First-principles data

[HSE06 on r2SCAN+rVV10 geometries] rocksalt-structured GaN with substitutional Er at a cation fraction of 33.3%, fully relaxed, single Ga32Er16N48 SQS (remark: the same calculation in r2SCAN+rVV10 missed its lab check): energy referenced to the wurtzite polymorph = 472.7 meV per formula unit